Calculated properties

Compound & Symmetry & System & Theory & Remark & Result \\
\hline
Ga3P2As & P3m1 & +2.25% uniaxial strain along [0001] & PBEsol & - & strain energy 4.751 meV per atom; uniaxial stress (tension positive) 3.207 GPa \\
GaAl2As3 & P3m1 & -2% biaxial strain in the (11-20) plane & PBEsol & - & strain energy 8.676 meV per atom; average in-plane normal stress (+ tensile, − compressive) -3.046 GPa \\
Ti2Sn2SSe7 & P3m1 & +1.6% uniaxial strain along [11-20] & rev-vdW-DF2 & - & strain energy 1.564 meV per atom; uniaxial stress (tension positive) 1.363 GPa \\
Sn2CuAu & P-3m1 & -3.6% uniaxial strain along [0001], other dimensions held & PBEsol & doubtful & strain energy 16.56 meV per atom \\
ordered Ga0.5Al0.5P & P3m1 & +1% uniaxial strain along [1-100] & PET-OMAD-S (machine-learned potential) & - & strain energy 0.670 meV per atom; uniaxial stress (tension positive) 1.108 GPa \\
Al3Ni3Zr2Y & Imm2 & +2.4% biaxial strain in the (001) plane, other dimensions held & MACE-MPA-0 (machine-learned potential) & - & strain energy 14.95 meV per atom; average in-plane normal stress (+ tensile, − compressive) 5.585 GPa \\
ordered Ga0.5Al0.5N & R3m & +1.5% uniaxial strain along [11-20] & SevenNet-0+D3(BJ) (machine-learned potential) & - & strain energy 1.884 meV per atom; uniaxial stress (tension positive) 3.701 GPa \\
SnGe3Si2N8 & Imm2 & +2% biaxial strain in the (001) plane, other dimensions held & PET-OMat-S (machine-learned potential) & - & strain energy 12.15 meV per atom; average in-plane normal stress (+ tensile, − compressive) 8.991 GPa \\
Ga2SeS & P63mc & +0.75% biaxial strain in the (0001) plane & MACE-MPA-0+D3(BJ) (machine-learned potential) & - & strain energy 1.046 meV per atom; average in-plane normal stress (+ tensile, − compressive) 0.927 GPa \\
ordered W0.75Mo0.25S2 & Imm2 & +1% biaxial strain in the (010) plane & PET-OMat-S+D3(BJ) (machine-learned potential) & - & strain energy 3.022 meV per atom; average in-plane normal stress (+ tensile, − compressive) 2.668 GPa \\
CuI & P4/nmm & +2% uniaxial strain along [110], other dimensions held & PET-OMAD-S+D3(BJ) (machine-learned potential) & - & strain energy 1.274 meV per atom; uniaxial stress (tension positive) 0.863 GPa \\
ZrHf2S5Te & P3m1 & +2.4% biaxial strain in the (0001) plane & PBE+D3(BJ) & - & strain energy 9.904 meV per atom; average in-plane normal stress (+ tensile, − compressive) 2.931 GPa \\